Calculated properties

Calculations on Al3ZnBa (I-4m2) with MACE-MPA-0 (machine-learned potential) yield a compression modulus of 49 GPa.

Calculations on MoW3Nb (Fmm2) with MACE-MPA-0 (machine-learned potential) yield a compression modulus of 321 GPa.